| Compound | Space group | System | Theory | Remark | Result |
|---|---|---|---|---|---|
| monoclinic Ba6Ge2O | P21/c, No. 14 | Cl_i defect | a hydrogen-like model (on r2SCAN's band mass) | a hydrogen-like estimate | donor transition level below the conduction band minimum 0.01 eV; deepest defect transition level, from the nearer of the VBM and CBM 0.01 eV |
| MgAl2Se2S2 | R-3m | - | r2SCAN+U, scaled to measurement | - | r²SCAN+U emission energy E_em of Mn²⁺ 1.54 eV |